DFT results

* Al10ReMn (Imm2, orthorhombic): PET-OMat-S (machine-learned potential) isotropic shear modulus μ (Hill approximation) 77.45 GPa, Young's modulus (Voigt–Reuss–Hill average) 192.7 GPa, highest zone-center phonon frequency of the computed cell 403.3 1/cm, excess enthalpy over a mechanical mixture of P-62m MnAl5 and P-62m ReAl5 -6.765 meV per atom, Poisson's ratio from the Hill-averaged bulk and shear moduli 0.244, polycrystalline longitudinal elastic wave velocity vl 6.938 km s⁻¹